DFT results

| formula | case | functional | E_strain [meV/atom] | avg. in-plane σ_2D (tension > 0) [N/m] |
|---|---|---|---|---|
| ordered Hf0.5Zr0.5SnSe4 | two-dimensional (2D) nanosheet, biaxially strained in plane by +1.5% | PET-OMAD-S (machine-learned potential) | 3.942 | 0.987 |